compound & case & theory & remark & binding energy E$_b$ of the fluorine 1s level with respect to the vacuum level of the surface without adsorbates (calibrated to one measured line) [eV] \\
\hline
silicon (100) surface (2×1) whose dimers each carry one hydrogen atom and one NH$_2$ group, with all the groups on the same side of the row & F atom (in C5H2F6O2; bonded to C; one of 6 alike) of reacted hexafluoroacetylacetone (enol) (inserted into a surface Si-Si bond), coverage 0.85 × 10¹⁴ cm⁻² & r²SCAN ΔSCF on r²SCAN+rVV10 geometries & its lab check passed, but had no case like this; other products may be lower & 692.20 \\
amorphous HfO$_2$ surface at a coverage of 6.7 OH per nm² & F atom (bonded to Ta, and to Hf of the surface; F-Ta 2.11 Å, F-surface Hf 2.18 Å) of intact adsorbed TaF5, coverage 0.84 × 10¹⁴ cm⁻² & r²SCAN ΔSCF on r²SCAN+rVV10 geometries & its lab check passed, but had no case like this; one small patch, and a learned potential made the glass & 689.77 \\